When Co3Ga2Al [I4/mmm] (I4/mmm ordering, 67% unlike pairs) is calculated with MS-B86bl (remark: doubtful: it includes the strain energy of another functional's geometry), the enthalpy of formation is -0.4 eV per atom.
When ZnS (sphalerite, F-43m) is measured, the formation enthalpy is -205.98 kJ/mol (298.15 K). We ran LDA on ZnS (zinc(II) sulfide) [P3m1] (remark: doubtful: it includes the strain energy of another functional's geometry) and found that its enthalpy of formation is -0.8 eV per atom.
We ran r2SCAN on Ba4Si3O10 [I4/mmm] and found that its enthalpy of formation is -2.8 eV per atom.
We ran HSE06 on BaAu2SiSe4 [I222] and found that its enthalpy of formation is -0.9 eV per atom.
We ran PBEsol on CoPt4Ni3Si4 [Pm] and found that its enthalpy of formation is -0.6 eV per atom.
When Sr2FeCrSe6 [Fm-3m] is calculated with LDA (remark: doubtful: it includes the strain energy of another functional's geometry), the enthalpy of formation is -0.8 eV per atom.
When InAl5As3Sb3 [P3m1] is calculated with PBEsol, the enthalpy of formation is -0.2 eV per atom.
When BSe (boron monoselenide) [P6_3/mmc] is calculated with RPA@r²SCAN, the enthalpy of formation is 1.0 eV per atom.